compound & case & theory & result \\
\hline
gaseous MgH(tBu)⁻ & doublet, anion of: (tert-butyl)hydridomagnesium & ωB97X-D3(BJ) & zero-point energy correction 3.350 eV \\
gaseous SiHFCl⁺ & singlet, cation of: chlorofluorosilyl radical & ωB97X-D3(BJ) & zero-point energy correction 0.357 eV \\
gaseous CHCl2Br⁺ & doublet, cation of: bromodichloromethane & ωB97X-D3(BJ) & zero-point energy correction 0.527 eV; lowest harmonic vibrational frequency 205 cm⁻¹; maximum harmonic vibrational wavenumber 3204 cm⁻¹ \\
gaseous NH2Br⁺ & doublet, cation of: bromoamine & ωB97X-D3(BJ) & zero-point energy correction 0.686 eV \\